Crystal; Space group; System; Theory; Result
CaIr2Al9; P6/mmm; Cu substituting for Ir, 25% Cu; HISS; density of electronic states g(E) within roughly 0.4 eV on either side of the Fermi level 0.198 states/eV per atom
barium magnesium copper silicide BaMgCu2Si2; P-3m1; zinc on the copper site (Zn_Cu), 5.56% Zn-doped; r2SCAN+SOC; density of electronic states g(E) within roughly 0.4 eV on either side of the Fermi level 0.426 states/eV per atom
ordered Sn0.375Ge0.625; Fmm2; antimony on the germanium site (Sb_Ge) (site 2 of 3), 1/20 substitution; LDA; density of electronic states g(E) within roughly 0.4 eV on either side of the Fermi level 0.149 states/eV per atom
yttrium germanide YGe; C2/c; neutral germanium-on-yttrium antisite (Ge_Y), 32 atoms per supercell; HISS; density of electronic states g(E) within roughly 0.4 eV on either side of the Fermi level 0.406 states/eV per atom
Y3Cu2Pd2Ga4 intermetallic; Cm; -; mBEEF; density of electronic states g(E) within roughly 0.4 eV on either side of the Fermi level 0.566 states/eV per atom
Ti2V2AlN3; P63/mmc; -; r2SCAN+D3(BJ)-ATM; density of electronic states g(E) within roughly 0.4 eV on either side of the Fermi level 0.529 states/eV per atom
Ti2NiPtAl10 intermetallic; I4/mmm; -; r2SCAN+rVV10; "density of electronic states g(E) within roughly 0.4 eV on either side of the Fermi level 0.445 states/eV per atom; mixing enthalpy with respect to P4/mmm TiNiAl5 and P4/mmm TiPtAl5 1.716 meV atom⁻¹"
titanium platinum sulfide TiPtS4; P-3m1; -; LDA; density of electronic states g(E) within roughly 0.4 eV on either side of the Fermi level 0.247 states/eV per atom